DFT results

ordered Cd0.25Hg0.25Zn0.5Te (I-4) by HSE (remark: without LO-TO splitting) → highest zone-center phonon frequency 174 cm⁻¹
ZrNiCuAl (F-43m), -0.75% biaxial strain in the (001) plane by EAM (force field) (remark: without LO-TO splitting) → highest zone-center phonon frequency 243 cm⁻¹
In4AuCu (I422) by PET-MAD-S 1.6 (machine-learned potential) (remark: without LO-TO splitting) → highest zone-center phonon frequency 169 cm⁻¹
Lu2ZnSb (Amm2) by PET-OMAD-S (machine-learned potential) (remark: without LO-TO splitting) → highest zone-center phonon frequency 171 cm⁻¹
YPb2SbO6 (C2/m) by GGA-PBEsol (remark: without LO-TO splitting) → highest zone-center phonon frequency 718 cm⁻¹
InSnS3 (P-31m) by r2SCAN+D3(BJ) (remark: without LO-TO splitting) → highest zone-center phonon frequency 349 cm⁻¹
Ti4Ga3Hg (I4/mmm), on the lattice of Ti4Cu3Hg by r²SCAN (remark: without LO-TO splitting) → highest zone-center phonon frequency 345 cm⁻¹
NaLiTeO4 (I-4) by PET-OMAD-S (machine-learned potential) (remark: without LO-TO splitting) → highest zone-center phonon frequency 775 cm⁻¹
La2AuCuGe2 (P-6m2) by PET-OMat-S (machine-learned potential) (remark: without LO-TO splitting) → highest zone-center phonon frequency 201 cm⁻¹
ordered Cs0.5Rb0.5H2N (Pm) by PET-OMAD-S (machine-learned potential) (remark: without LO-TO splitting) → highest zone-center phonon frequency 3330 cm⁻¹
La3AlO (P4/mmm) by GGA-PBEsol (remark: without LO-TO splitting) → highest zone-center phonon frequency 349 cm⁻¹
C40 tantalum digermanide, at 10 GPa by HSE12s (remark: without LO-TO splitting) → highest zone-center phonon frequency 279 cm⁻¹